Compound	Space group	System	Functional	Remark	Change in relaxed ideal work of fracture per In atom (energy at the new surface minus that in the bulk, negative if embrittling) [eV]	Change in relaxed work of separation ΔW_sep/W_sep,0 relative to the pure crystal [%]
Mo	No. 229	decohesion at a (100) layer of indium atoms substituting for molybdenum, In coverage 2.52 atoms nm⁻² or 1 per 4 primitive 1×1 cells, no net cell charge, cleavage through a 1.58 Å interlayer gap	r2SCAN+rVV10 on r2SCAN geometries	the same calculation in r2SCAN missed its lab check; r2SCAN probably overstates the clean faces' magnetism	-2.98	-16.0